First-principles data

Compound, Symmetry, Case, Functional, Remark, Result
a free-standing (110) film of 8 cation layers cut from monoclinic (P21/c) Hf0.5Zr0.5O2, -, "Hf and Zr in alternate planes, with 3 HF taken up on each face per 38 Å² cell", r2SCAN+rVV10, not checked against measurements; sensitive to the arrangement of H; the k-mesh can miss a band edge, "electron affinity χ referenced to the bulk CBM on the side with the higher vacuum level 3.75 eV; EA (bulk band edge, lower-vacuum-level surface) 3.63 eV"
substitutional S on the O site near the interface of amorphous HfO2 on monolayer WS2, -, "z = 1.3 Å into a-HfO2 (z = 0 at interface 1), bonding neighbors: 3 Hf", HSE06+D3(BJ), one site in one model; a metastable level; includes a wider rearrangement of the stack; this method missed its lab check; includes rebonding, "1D configuration coordinate offset ΔQ, charge states +2/+1 13.6 amu^½ Å"
a-Ga-Zn-O (cation ratio Ga:Zn = 1:5), -, "O atom (neighbours Ga at 1.92 Å (which has 3 O), Zn at 1.92 Å (4 O), Zn at 2.11 Å (4 O), Zn at 2.16 Å (5 O); 2.72 Å from the defect) at an O vacancy holding one H (charge -1; as H on metal; the missing O was bonded to 1 Ga and 2 Zn; nearest metals Ga at 1.5 Å, Zn at 1.5 Å, Zn at 1.9 Å, Zn at 3.1 Å and Zn at 3.2 Å)", LAK on r2SCAN geometries, "such values missed their lab check; a learned potential made the glass; it may ionize in a larger cell; metals trap two of the electrons, and in HSE06 such forms are almost never as stable as charge +1", ¹⁷O QCC (C_Q) 1.93 MHz; asymmetry parameter η of the electric field gradient tensor 0.56
extra O atom at an interstitial site near the amorphous ZrO2/amorphous Al2O3 interface, -, "at a depth of 5.5 Å in amorphous Al2O3 from interface 1, bonded to 2 Al + 1 O for q = 0 and to 4 Al for q = -2", HSE, one site in one model; includes a wider rearrangement of the stack; not converged with the cell's size; this method missed its lab check, thermodynamic transition level ε(0/-2) relative to the valence band maximum of amorphous ZrO2 1.78 eV; E_CBM(a-ZrO2) − ε(0/-2) 3.28 eV; thermodynamic transition level ε(0/-2) relative to the valence band maximum of amorphous Al2O3 1.64 eV; E_CBM(a-Al2O3) − ε(0/-2) 3.80 eV
CH3CH2OH* → CH3CHOH* + H* on acac-precovered Rh(111) (1.9 acac/nm²), -, "1.57 nm² cell, acac: acetylacetonate", optB88-vdW//rev-vdW-DF2, the same calculation in rev-vdW-DF2 missed its lab check on clean surfaces' barriers, reaction barrier measured from the adsorbed reactant 0.96 eV; reverse reaction barrier with respect to separately adsorbed products 0.64 eV
clean C54-TiSi2(001) slab, -, "Si atom (bonded to 2 Si and 2 Ti of the surface) of reacted SiI4 (split into Si (on Si and Ti) and 4 × I (on Ti)), surface concentration Γ = 0.64 nm⁻²", r2SCAN on r2SCAN+rVV10 geometries, "the thin slab distorts; the surface is metastable, as it has a lower form; other products may be lower", "ground-state partial charge on Si from Bader analysis -0.04 e; final-state Bader charge of Si, including the core-hole charge -1.22 e; gain in QTAIM electron population of the adsorbate due to the core hole (exaggerates the charge transfer) 2.19"
cubic indium monophosphide, F-43m, "silicon–vacancy defect pair (SiIn–VP), charge +1, spin 1/2, about Cs symmetry, nucleus: P with 1 Si at 2.28 Å and 3 In at 2.61 to 2.62 Å, 2.28 Å from the atom with the most spin, mean of 3 alike", DD-PBE0 on HSE06 geometries, -, spin-up minus spin-down electron count in the atom's Voronoi cell 0.059 electrons
the aqueous cleavage of the Si-O bond of Si(OH)3-OGe(OH)3 (a cluster model of SiGe's oxide) by F⁻ with NH4⁺, -, "3 further explicit waters, etchant at 1 mol/L, its parts already together, associative path", PBE0-D3(BJ)/SMD//B3LYP-D4, this method missed its lab check, "relative Gibbs energy of the pre-reactive complex (25 °C, separated reactants as zero) -5.8 kJ/mol; first transition-state free energy referenced to the reactants at infinite separation (silicon–fluorine bond formation, 25 °C) 33.9 kJ/mol; free energy ΔG of the reaction intermediate referenced to infinitely separated reactants (adduct, 25 °C) 10.8 kJ/mol; ΔG of TS2 vs. separated reactants (Si–O cleavage, 25 °C) 40.8 kJ/mol; relative free energy of the product complex (PC) at 25 °C, with the sum of the isolated reactants set to zero 6.6 kJ/mol"
wurtzite beryllium monoxide, P63mc, "boron–hydrogen defect pair (B_Be–H_i), lowest-energy structure taken separately for each charge", HSE, the pair may not be bound; not checked against measurements, "formation enthalpy change ΔHf of the defect (q = +2, EF = E_VBM) at -1.5% hydrostatic volumetric strain 71 meV; formation enthalpy change ΔHf of the defect (q = +2, EF = E_VBM) at +1.5% hydrostatic volumetric strain -74 meV; E_form(ε_biax = -2%) − E_form(ε_biax = 0), (001) plane, q = +2, EF = EV 136 meV; E_form(ε_biax = +2%) − E_form(ε_biax = 0), (001) plane, q = +2, EF = EV 65 meV; formation energy at -1% strain under [100] uniaxial stress relative to the unstrained crystal, charge state +2, energetically most favourable orientation, Fermi level at the valence band maximum 9 meV; formation energy at +1% strain under [100] uniaxial stress relative to the unstrained crystal, charge state +2, energetically most favourable orientation, Fermi level at the valence band maximum 14 meV"
CH3OH adsorbed on Ru(0001) precovered with 5.9 C2H5 per nm², -, 1.02 nm² cell, r2SCAN+rVV10//rev-vdW-DF2, the same calculation in rev-vdW-DF2 missed its lab check on clean surfaces; it binds differently on the clean surface, coverage-induced change in adsorption energy from the clean surface (positive if weaker) 0.52 eV
hydroxylated α-Al2O3(0001) surface with 15.3 bridging OH groups per nm², -, "band of the O-H stretch of OH bonded to two Al (the higher in wavenumber of 2 such; 3 modes per cell) at the reacting site before the step Ru(dmbd)(CO)3 → Ru(dmbd)(CO)2* + CO (dmbd = 2,3-dimethylbutadiene), cell area 1.4 nm²", rev-vdW-DF2, such values missed their lab check in r2SCAN+rVV10, harmonic band position averaged over modes with intensities as weights 3732 cm-1
(2×2) adatom and rest-atom reconstruction of bare Si(111), -, "O atom (bonded to C, and to Si of the surface; accepting an H bond from O) of intact adsorbed acetylacetone (enol), surface concentration Γ = 0.65 nm⁻²", PBEsol ΔSCF on r2SCAN+rVV10 geometries, "the real surface's full reconstruction is left out; at best metastable, as a reacted form is lower", "O 1s core-level binding energy (CLBE, from the surface's pre-adsorption vacuum level, aligned to one measured peak) 536.83 eV"
polar orthorhombic (Pca21) Hf0.5Zr0.5O2 with Sc on 12.5% of the cation sites and compensating vacancies on 3.12% of the O sites, -, "clamped to the polar phase's (111) plane at 0% biaxial strain, in its own lowest orientation, one quasi-random Hf14Zr14Sc4O62 cell", r2SCAN+rVV10, -, effective coordination number (ECN) of Sc 6.2; average bond length of Sc 2.137 Å; effective coordination number (ECN) of Hf 6.6; average bond length of Hf 2.127 Å; effective coordination number (ECN) of Zr 6.5; average bond length of Zr 2.139 Å
a-In-Zn-O (cation ratio In:Zn = 1:1), -, "O atom (bonded to 3 In and 1 Zn; 2.45 Å from the defect) at interstitial H (charge -1; as H on metal; nearest metals Zn at 1.6 Å, Zn at 1.7 Å, In at 3.3 Å, Zn at 3.5 Å and In at 3.6 Å)", r²SCAN, "not checked against measurements; a learned potential made the glass; usually not the lowest form at this charge; without the cell's charged background, about 0.2 eV higher per unit of positive charge; with the core hole its sign may differ", "O 1s BE shift (initial state only) vs. mean O BE of the defect-free film -0.23 eV; ΔEB(O 1s, initial state) with respect to the same site in the defect-free cell -0.14 eV"
a-Ga-Zn-O (cation ratio Ga:Zn = 2:1), -, "O atom (bonded to 2 Ga and 1 Zn at 1.82 to 2.01 Å) (the higher in coupling of 2 such), quenched sample no. 7, free of defects", r2SCAN with semicore states, such values missed their lab check; a learned potential made the glass, ¹⁷O QCC (C_Q) 5.09 MHz
the aqueous cleavage of the Si-N bond of SiF3-NHSi(OH)3 (a cluster model of silicon nitride) by water, -, "3 further explicit waters, in pure water, associative path", r2SCAN-D4/SMD//B3LYP-D4, this method missed its lab check; the change with temperature is unreliable; ωB97M-V's Si-N barriers are far below those from measured etch rates, log10(k_Eyring/s⁻¹) per bond at 80 °C in pure water 9.2; log10(k_Eyring/s⁻¹) per bond at 160 °C in pure water 8.4
beta-trisilicon tetranitride, P63/m, "carbon–germanium defect pair (CSi–GeSi), μ_tot(q = 0) = 0 μB, μ_tot(q = -1) = 1 μB, q = 0 in a metastable atomic configuration", r²SCAN, this method missed its lab check, (0/−) level relative to the valence band maximum 3.33 eV; (0/−) level's depth below the conduction band minimum 1.66 eV
hexagonal lanthanum sesquioxide, -, "fluorine–nitrogen defect pair (FO–NO), charge -1, spin 1/2, on the O site with 6 La at a mean 2.73 Å and the O site with 4 La at a mean 2.39 Å, about Cs symmetry, nucleus: F with 6 La at 2.73 to 2.87 Å and 5 O at 3.02 to 3.10 Å, part of the defect, 5.04 Å from the atom with the most spin", HSE, this charge is never the stable one; the defect's images may have set the spin's place; in a test radical the isotropic part was over 25% off the all-electron value, principal value of A(¹⁹F) with the smallest magnitude -2.79 MHz; ¹⁹F principal hyperfine coupling constant (intermediate in magnitude) -3.15 MHz; largest-magnitude principal value of the ¹⁹F hyperfine tensor 4.62 MHz; core-polarization contribution to the isotropic ¹⁹F hyperfine constant -0.21 MHz
4H-SiC, P63mc, "F on C's site next to P on C's site, 4H polytype, charge +1, spin 1/2, on the quasi-cubic site of C and the quasi-cubic site of C, about C1 symmetry, nucleus: Si with 2 C at 1.86 to 1.89 Å, 1 P at 2.24 Å and 1 Si at 2.48 Å, 3.19 Å from the atom with the most spin", DD-PBE0 on HSE06 geometries, -, spin-up minus spin-down electron count in the atom's Voronoi cell 0.076 electrons
zinc-blende GaP, F-43m, "N on P's site next to S on P's site, charge +1, Cs symmetry, local vibrational mode: the highest of 3", RPBE at r2SCAN's lattice, -, "harmonic vibrational frequency (64-site supercell, single k-point) 498 cm-1"
"Ge(100)-(2×1), with one SH and one H on each dimer, and every SH on the same side of the row", -, "band of the rock of CH3 bonded to Si (the highest in wavenumber of 3 such; 3 modes per cell) at the reacting site after the step S-H* + SiMe3(NMe2) → S-SiMe3* + HNMe2, 1.3 nm² cell", GGA-PBEsol, the product may have lower forms, harmonic band position averaged over modes with intensities as weights 823 cm-1
C dangling bond back-bonded to three Si atoms near the Al2O3/4H-SiC(0001) interface, -, "0.9 Å into the 4H-SiC from interface 2, the C face, (000-1), of 4H-SiC against Al2O3, total charge 0, reaction: C-H → bare C + H on a nearby anion", RPBE + transition-state theory with a kT/h prefactor, one path at one site in one model; a higher saddle may be missing; the same calculation in HSE06 missed its lab check, "order of magnitude, log10(k/s⁻¹), of the forward rate with zero-point vibrational energy correction at 125 °C -33.4; order of magnitude, log10(k/s⁻¹), of the forward rate with zero-point vibrational energy correction at 400 °C -14.3; log10 of the reverse-reaction rate per second with zero-point vibrational energy correction, 125 °C 2.2; log10 of the reverse-reaction rate per second with zero-point vibrational energy correction, 400 °C 6.8"
amorphous HfO2 with 6.7 OH per nm², -, "surface O atom (bonded to Hf, and to Zr of the adsorbate; level with the adsorbate-free surface's top heavy atom) beside the adsorbed product of the step O-H* + ZrCp(NMe2)3 → O-Zr(C5H5)(NMe2)2* + HNMe2, coverage 0.84 per nm²", r2SCAN+rVV10, "one small patch, and a learned potential made the glass; the product may have lower forms", bond distance R(O–Hf) 2.01 Å; distance from surface O to the bonded Zr atom of the adsorbate 1.90 Å
amorphous InGaZnO_x (In/Ga/Zn molar ratio 3/2/1), -, "O atom (bonded to 1 In, 1 Ga and 1 Zn; 3.07 Å from the defect) at an O vacancy holding one H (charge +1; as H on metal; the missing O was bonded to 1 Ga and 3 Zn; nearest metals Ga at 1.8 Å, Zn at 2.1 Å, Zn at 2.4 Å, Zn at 2.5 Å and In at 3.2 Å)", r²SCAN, "not checked against measurements; a learned potential made the glass; without the cell's charged background, about 0.2 eV higher per unit of positive charge; with the core hole its sign may differ", "O 1s BE shift (initial state only) vs. mean O BE of the defect-free film -0.10 eV; ΔEB(O 1s, initial state) with respect to the same site in the defect-free cell 0.22 eV"
acid hydrolysis of the Si–O bond in the SiO2 cluster model Si(OSiH3)(OH)2-OSiH3 by aqueous H3O⁺, -, "2 added explicit waters, c(etchant) = 1 mol/L, along the associative path", ωB97M-V/SMD//B3LYP-D4, "this method missed its lab check; probably too high, as the hydronium must stay beside the bond", "ΔG‡(25 °C, largest rise from reactants or any earlier minimum) 82.8 kJ/mol; decadic logarithm of the Eyring–Polanyi rate per bond in s⁻¹ at 25 °C with etchant at 1 mol dm⁻³ -1.7; log_10 of the second-order transition-state theory rate constant per bond in M⁻¹ s⁻¹ (25 °C, dilute limit) -1.7"
W (wolfram), Pm-3n, "A15 crystal, stretched in the [111] direction, cell otherwise free to relax", r²SCAN, this method missed its lab check; the functionals may not fail in the same way, ideal strength in tension (first peak of the true stress vs. strain curve) 31.0 GPa; normalised ideal strength σid/E 0.106
periodic anatase TiO2/ZrO2 (100) heterostructure, -, "2 and 2 cation planes in turn, stress-free, space group P2/c, the ideal anatase cell's axes, single domain at 0 K and fixed strain", GGA-PBEsol, the same calculation in r2SCAN+rVV10 missed its lab check, smallest principal value of the zero-frequency dielectric tensor 19.9; median eigenvalue of the static permittivity tensor εs 27.8; largest principal static dielectric constant 48.9
"freestanding (100)-oriented ZrO2 thin film 6 cation layers thick, cut from the ferroelectric orthorhombic Pca2_1 phase", -, "P ∥ c, bare 1×2 slab cell, 2 Lu-for-Zr substitution(s) and 1 O vacancy per 51 Å², dopants mid-film", one-shot HSE06 on r2SCAN+rVV10 orbitals and geometries, not checked against measurements; the doped film is only metastable; includes a rearrangement of a face, "lutetium dissolution energy (bixbyite Lu2O3 in, monoclinic ZrO2 out) 0.538 eV per Lu"
"O-doped BAs (F-43m, 6.25% of As sites substituted, 2.3×10²¹ cm⁻³)", -, "periodically arranged neutral dopants, cell fixed to the undoped r2SCAN one, site point group mm2, spin-orbit interaction omitted", TASK on r2SCAN geometries, not checked against measurements; the conduction band edge is ill-defined, dopant-induced shift of the lowest split conduction-band-edge level in the minority spin channel -0.258 eV; spectral weight of the lowest level of the split conduction band edge (minority spin) 45 %; shift due to doping of the second-lowest minority-spin level arising from the splitting of the conduction band minimum (CBM) 0.523 eV; 2nd-lowest Ec sublevel spectral weight (minority spin) 8 %; energy shift with doping of the third-lowest level split from the conduction band edge (minority spin) 0.683 eV; minority-spin weight of the third-lowest level split from the CBM 36 %
IrSi (iridium monosilicide), Pnma, lanthanum replacing iridium (LaIr), RPBE on r2SCAN geometries, not checked against measurements, solution energy of La relative to bulk La and bulk Ir 2.61 eV
ferroelectric Pca2_1 Hf0.5Zr0.5O2(001) film sandwiched between Ta-terminated TaN(111) electrodes under short-circuit conditions, -, "8 cation planes thick, ordered alloy, rock-salt TaN strained to fit the film, abrupt single-domain model, polarization counted from cubic fluorite, with 1/2 F added for each outermost cation at its top interface, at the top electrode", LDA on r2SCAN+rVV10 geometries, the same calculation in r2SCAN+rVV10 missed its lab check; an electrode reconstructed; includes any change in the interface's bonding, ferroelectric modulation of the electron barrier height (polarisation away from minus towards the electrode) 0.41 eV
Al diffusion in bulk Mo, -, -, r²SCAN, this method missed its lab check, migration energy of the Al–vacancy pair on Mo sites 1.48 eV